DFT results

BaTeO4 (P21/c), (100) surface, ending in O over Ba, from the bulk band edges by r2SCAN => conduction band minimum below the vacuum level 2.2 eV
SrZnF4 (I41/a), Sr and Zn on each other's sites, charge: 0 by r2SCAN => energy cost of swapping two nearby atoms 1.30 eV
MnMg3Cl8 (R-3m) by r²SCAN+U+rVV10 => layer thickness between outermost atomic planes 2.76 Å, layer strain upon isolation from the bulk 0.0 %, center-to-center distance between adjacent layers in the bulk 5.83 Å, minimum interlayer atom–atom distance 3.71 Å
Ba2SrIrO6 (C2/m), (20-1) surface, ending in half a plane of Sr over BaO2, from the bulk band edges by r2SCAN => ionization energy 2.5 eV
2H-tungsten diselenide, defect pair of Se-site O and Se-site N by HSE06 (remark: shallow levels aren't counted) => maximum stable defect charge q 0 e, q_min (most negative stable charge) -1 e
ordered Ga0.75Al0.25P (I-42m), P self-interstitial by HSE06 => (+1/0) donor level above the valence band 1.23 eV, (+1/0) donor level below the conduction band 1.06 eV, (0/-1) acceptor level above the valence band 1.30 eV, (0/-1) acceptor level below the conduction band 0.99 eV
Al2GeO4F2 (Pnma), Cr on Al's site by r²SCAN with HSE06 band edges (remark: further charges may be stable) => number of unpaired electrons in the +2 charge state 1, number of unpaired electrons in the +1 charge state 2, number of unpaired electrons in the 0 charge state 3, number of unpaired electrons in the -1 charge state 4
Pd3PtS4 (P42/m), (101) surface, ending in Pd over 2 S by r2SCAN => mean in-plane tensile surface stress 0.2 N/m
Ti3Sn7O20 (Cmmm), Cr on Sn's site, site 4l at 0 0.5 0.1 by r²SCAN with HSE06 band edges => luminescence band width at 300 K for capture of an electron by the defect with charge 0 0.61 eV
U2PdS4 (Fdd2), (121) face, terminated by U over 3 S and, on the other side, terminated by S over Pd2US by r2SCAN => averaged surface energy E_surf 0.77 J m⁻², isotropic part of the mean tensile surface stress 0.9 N/m
hafnium silicate (HfSiO4) (I41/amd), defect pair of antisite Si on the Hf sublattice and Hf-site La by HSE06 => E_bind for Fermi energy at mid-gap (positive if bound) 0.34 eV, E_bind for Fermi energy at the conduction band edge (positive if bound) -0.32 eV, E_bind for neutral defects (positive if bound) 0.89 eV
Tb3WO9B (P63), (10-10) face, terminated by O over O and O by r2SCAN => specific surface energy 1.5 J m⁻²
AuSb2S2 (P21/m) by r²SCAN+rVV10 => d_NN(Sb–S) 2.46 Å, d_NN(Au–Sb) 2.63 Å
Ga3LaCaS7 (P21), hole self-trapping by r2SCAN => energy gain upon self-trapping 0.42 eV, level energy relative to the VBM (E − E_VBM) 1.13 eV, lattice distortion energy 0.71 eV, activation energy for hopping 0.23 eV
CaAl2Si2-type BaMg2As2 (P-3m1), interstitial As by r²SCAN+rVV10 with HSE06 band edges (remark: further charges may be stable) => spectral width of the emission at T = 300 K (h⁺ capture, initial q = 0) 0.36 eV
MgZnSe2 (Pmn21), Zn vacancy by HSE06 (remark: further charges may be stable) => (+2/0) transition level above the valence band 0.73 eV, (+2/0) transition level below the conduction band 2.27 eV, (0/-1) acceptor level above the valence band 0.97 eV, (0/-1) acceptor level below the conduction band 2.04 eV, (-1/-2) double acceptor level above the valence band 1.12 eV, (-1/-2) double acceptor level below the conduction band 1.89 eV